Computed values

At the r2SCAN+rVV10 level, the reaction SiHCl3(g) → SiHCl2* + Cl* (dissociative adsorption; SiHCl2 goes to the Ge atom and Cl to the Ga atom) at the two atoms of one dimer (bare Ge and bare Ga) on otherwise H-terminated Ge(001)-(2×1) (2.56 nm² cell) shows a R(Si-Ge) in the transition-state geometry, new bond of 2.68 Å, a R(Cl-Ga) in the transition-state geometry, new bond of 2.45 Å, a TS bond length of the Si–Cl bond that is cleaved of 2.26 Å and a lower limit of the transition-state imaginary frequency of 72 cm⁻¹.